Calculations on Al on Ti's site in a stack of amorphous ZrO₂ between TiN(001) electrodes with 5.2 more O per nm² (outermost electrode layer at interface 1, site coordinated by 5 N + 1 O, 8.6×10¹³ cm⁻²) with HSE (remark: one site in one model; another form of the defect shifts it differently; only its sign was checked against measurements) yield a shift in electron barrier height (positive if the EWF increases) of 0.04 eV.
With LAK, we obtain for interstitial boron in an a-HfO₂ stack contacted on both sides by TiN(001) electrodes (interface #1, 1.3 Å from the electrode's outermost atomic layer, 8.6×10¹³/cm²) (remark: one site in one model; another form of the defect shifts it differently; only its sign was checked against measurements) a shift in electron barrier height (positive if the EWF increases) of 0.02 eV.